ZrTiGe2O8 in I-4, +2.4% biaxial strain in the (001) plane, other dimensions held by r2SCAN meta-GGA -> hole eff. mass (directional harmonic avg.) 1.003 m0, total energy per atom referenced to zero strain 21.08 meV atom⁻¹, avg. in-plane stress (+ = tension) 13.39 GPa
monoclinic In$_{3}$GaAl$_{2}$N$_{6}$ in No. 8 by DFT (PBEsol) -> hole eff. mass (directional harmonic avg.) 0.313 m0, relative energy taking the Pm atomic ordering with 50% unlike-species pairs as zero 0.827 meV atom⁻¹
rhombohedral Lu$_{2}$S$_{3}$ in No. 166 by PBEsol+D3 -> hole eff. mass (directional harmonic avg.) 0.744 m0
monoclinic CoI$_{3}$ in No. 12, -0.8% strain applied along the [010] axis by r²SCAN+rVV10 (remark: doubtful) -> hole eff. mass (directional harmonic avg.) 1.247 m0
cubic Cs$_{2}$TlAlCl$_{6}$ in No. 225, under biaxial strain of +1.5% in the (111) plane, other dimensions fixed by r2SCAN meta-GGA -> hole eff. mass (directional harmonic avg.) 1.500 m0, total energy per atom referenced to zero strain 1.510 meV atom⁻¹, avg. in-plane stress (+ = tension) 0.684 GPa
orthorhombic SnO in No. 64, under 4 GPa by GLLB-SC -> hole eff. mass (directional harmonic avg.) 0.851 m0
monoclinic C$_{3}$Cl$_{3}$N$_{3}$ in No. 15 by HSE06+D3(BJ) (remark: doubtful) -> hole eff. mass (directional harmonic avg.) 1.828 m0
C4Br6 in R-3m, at 4.5 GPa by DFT-LDA -> hole eff. mass (directional harmonic avg.) 0.766 m0